Calculated properties

We ran DFT-r2SCAN on Al8Fe4Zr (space group I4/mmm) and found that its mean Bader effective charge QB of Zr is 1.38 e, its mean Bader effective charge QB of Fe is -2.36 e and its mean Bader effective charge QB of Al is 1.01 e.
We ran DFT-r2SCAN on La3GeC (space group Pmc2_1) and found that its La 5d contribution to N(EF) in states per eV per La atom is 0.91, its La 4f contribution to N(EF) in states per eV per La atom is 0.079, its Ge 4s contribution to N(EF) in states per eV per Ge atom is 0.015, its Ge 4p contribution to N(EF) in states per eV per Ge atom is 0.14 and its C 2p contribution to N(EF) in states per eV per C atom is 0.13.
When Hf3Pd2Si3 (space group Cmcm) is calculated with DFT-r2SCAN, the ρλ figure of merit along the worst transport axis is 30.8 ×10⁻¹⁶ Ω m².
We ran r2SCAN+U on CrIn2F6 (space group P-1) and found that its absolute value of the nuclear quadrupole coupling constant of chromium is 20.5 MHz and its highest NQR transition frequency for Cr is 10.2 MHz.
We ran r2SCAN+rVV10 on C22H27CoO6Ti (space group P1) and found that its single-crystal elastic constant C44 is 7.6 GPa, its single-crystal elastic constant C55 is 4.4 GPa, its single-crystal elastic constant C66 is 2.5 GPa, its single-crystal elastic constant C14 is -1.2 GPa, its single-crystal elastic constant C15 is -0.7 GPa and its single-crystal elastic constant C16 is -0.9 GPa.
We ran DFT-r2SCAN on ZnCu3Sr2Ge4 (space group P-4m2) and found that its shear modulus μ is 40.7 GPa, its elastic modulus is 104 GPa, its Poisson ratio is 0.28, its density is 6.40 g/cm³, its bulk modulus is 76.7 GPa and its universal anisotropy factor AU is 0.14.
When UK2RbS4 (space group P2/m) is calculated with r2SCAN+rVV10, the ΔHf is -1.57 eV per atom.
We ran DFT-r2SCAN on Ga5Rh6Sc (space group Cmmm) and found that its Vzz at the Sc nucleus is -0.18 ×10²¹ V/m², its Sc quadrupolar asymmetry parameter ηQ is 0.06, its absolute value of the nuclear quadrupole coupling constant of scandium is 0.933 MHz and its highest NQR transition frequency for Sc is 0.200 MHz.
When BaMo2O16P4 (space group P2_1/c) is calculated with r2SCAN+U, the hydrostatic pressure coefficient of the energy gap is 18.7 meV/GPa, the calculated volumetric deformation potential of the energy gap is -1.34 eV, the calculated V(∂Eg^dir/∂V) is -1.39 eV, the d ln M/d ln V is 0.18 and the bulk modulus is 71.6 GPa.
When SnIn2PbCl6 (space group R3) is calculated with r2SCAN shifted to the HSE06 gap + spin-orbit coupling, the refractive index n (λ → ∞) is 2.21, the high-frequency dielectric constant ε∞ is 4.88, the n(589 nm) is 2.35, the long-wavelength birefringence is 0.110, the birefringence (λ = 589 nm) is 0.180 and the constringence is 10.
When β-Cu4Ti is calculated with DFT-r2SCAN, the mean Bader effective charge QB of Ti is 1.41 e and the mean Bader effective charge QB of Cu is -0.35 e.
When Zr2Te (space group C2/m) is calculated with DFT-r2SCAN, the single-crystal elastic constant C11 is 183 GPa, the single-crystal elastic constant C12 is 61.0 GPa, the single-crystal elastic constant C13 is 67.9 GPa, the single-crystal elastic constant C22 is 134 GPa, the single-crystal elastic constant C23 is 97.4 GPa and the single-crystal elastic constant C33 is 154 GPa.
We ran r2SCAN+rVV10 on Bi3Rh2Ca3 (space group Cmcm) and found that its density of states at the Fermi level is 0.46 per eV per atom.
We ran r2SCAN+rVV10 on TaNbSe4 (space group P-6m2) and found that its ΔHf is -0.97 eV per atom.
When PdNi3Ti2ZrAs4 (space group Pm) is calculated with DFT-r2SCAN, the plasma frequency ωp is 0.86 eV, the rms band velocity at the Fermi level is 1.85 ×10⁵ m/s, the product of resistivity and mean free path is 134 ×10⁻¹⁶ Ω m², the lowest free-carrier plasma energy is 0.63 eV, the largest intraband plasma frequency is 1.10 eV and the resistivity scaling figure of merit ρλ for the best axis is 87.4 ×10⁻¹⁶ Ω m².
We ran DFT-r2SCAN on In6PdY (space group P4/mmm) and found that its per-atom electron population of the occupied In(5p) states is 2.1 and its DOS-weighted average of E − EF over occupied In 5p states is -3.59 eV.
We ran DFT-r2SCAN on Ga3Rh2Y (space group P6/mmm) and found that its absolute value of the nuclear quadrupole coupling constant of gallium is 46.3 MHz and its highest NQR transition frequency for Ga is 24.6 MHz.
When ScGaI (space group P-3m1) is calculated with r2SCAN+rVV10, the atomic volume is 25.8 Å³ per atom.
We ran r2SCAN+U on SrMo3B4O12 (space group P1) and found that its Vzz at the Sr nucleus is -5.57 ×10²¹ V/m², its Sr quadrupolar asymmetry parameter ηQ is 0.71, its absolute value of the nuclear quadrupole coupling constant of strontium is 41.1 MHz and its highest NQR transition frequency for Sr is 6.56 MHz.
When C15H8ClFO2 (space group P-1) is calculated with r2SCAN+rVV10, the mean Bader effective charge QB of C is 0.17 e, the mean Bader effective charge QB of H is 0.09 e, the mean Bader effective charge QB of O is -1.19 e, the mean Bader effective charge QB of Cl is -0.25 e and the mean Bader effective charge QB of F is -0.69 e.
When CaGeSeO6 (space group P312) is calculated with DFT-r2SCAN, the nearest-neighbour Se–O distance is 1.80 Å, the nearest-neighbour Ge–O distance is 1.89 Å and the nearest-neighbour Ca–O distance is 2.37 Å.
We ran DFT-r2SCAN on PdS2O7 (space group P2_1/c) and found that its ΔE(VB1–VB2) is 0.00 eV.
We ran DFT-r2SCAN on U2PaNa3S6 (space group C2/m) and found that its atomic volume is 23.1 Å³ per atom.
When KSbP2S6 (space group P21) is calculated with DFT-r2SCAN, the mean Bader effective charge QB of K is 0.85 e, the mean Bader effective charge QB of Sb is 1.33 e, the mean Bader effective charge QB of P is 1.39 e and the mean Bader effective charge QB of S is -0.83 e.